MnCoZn2 (I4/mmm), (100) surface, 5.5 Å film by LDA → calculated band gap 0.00 eV
trigonal PdPtGe (P3m1) by PBEsol → calculated band gap 0.00 eV
MgYAu4Zn2, film, in (11-20) orientation,, about 9 Å thick, with Cd for the outermost Au by HSE06 → calculated band gap 0.00 eV
monoclinic Sc2Ta3C4 (001) surface (C2/m), 20.6 Å film by HSE06 → calculated band gap 0.00 eV
MgScRhPd, film, in (110) orientation,, about 11 Å thick, with Li for the outermost Mg by HISS → calculated band gap 0.00 eV
YTi2Ir2, film, in (100) orientation,, about 8 Å thick (on the ordered crystal's own axes) by HSE06 → calculated band gap 0.00 eV
monoclinic ordered Al0.375In0.625P (C2/m) by optB88-vdW → calculated band gap 0.00 eV
orthorhombic CsRbGeCl3Br (Amm2) by evGW0@r2SCAN → calculated band gap 2.74 eV
trigonal MgSc2SnO6 (10-10) surface (P-3m1), 5.8 Å film by HSE06 → calculated band gap 2.89 eV
trigonal CoAu2AgIn (11-20) surface (P3m1), 4.3 Å film by PBEsol → calculated band gap 0.00 eV
tetragonal Zn2GeTe4 (101) surface (I-42m), 16.0 Å film by r2SCAN → calculated band gap 1.07 eV
hexagonal TiTaAl (10-10) surface (P6_3/mmc), 3.9 Å film by r2SCAN+rVV10 → calculated band gap 0.00 eV
monoclinic PtPd5 (010) surface (C2/m), 12.4 Å film by PBEsol → calculated band gap 0.00 eV
tetragonal MgCuP (001) surface (P4/nmm), 6.1 Å film by PBEsol (remark: doubtful: the gap is so narrow that the bands may be crossed or inverted) → calculated band gap 0.12 eV
monoclinic LiFeSn2O6 (001) surface (C2/c), 5.5 Å film by r2SCAN+rVV10 (remark: not the ground state) → calculated band gap 1.72 eV
rhombohedral lithium antimonate (LiSbO3) (R-3c), (11-20) surface, 7.8 Å film by HSE06 → calculated band gap 2.82 eV
orthorhombic trinickel boride (Ni3B) (Cmcm) by HSE06 → calculated band gap 0.00 eV [experiment: Ni3B (Pnma): band gap 0 eV (a metal, no gap)]
tetragonal TiCoAl (I4mm) by HISS → calculated band gap 0.00 eV
monoclinic CrMo2C2 (C2/m) by HSE12 → calculated band gap 0.00 eV
orthorhombic CuAg3Mo2Te8 (F222) by r2SCANh → calculated band gap 0.53 eV
triclinic Sn2Ge5C (P1) by HSE06 → calculated band gap 0.00 eV
monoclinic Sr2HfSe4 (P2_1/m) by SOGGA11-X → calculated band gap 4.71 eV
calcium stannate (CaSnO3), film, in (110) orientation,, about 12 Å thick (on the ordered crystal's own axes), with Ba for the outermost Ca by r2SCAN (remark: doubtful: the cells may differ in a second way, such as a distortion that only some of them made, so their differences needn't come from the stated change) → calculated band gap 2.59 eV
Sc3PdGe3 (C2/m), (100) surface, 9.5 Å film by r2SCAN+rVV10 → calculated band gap 0.00 eV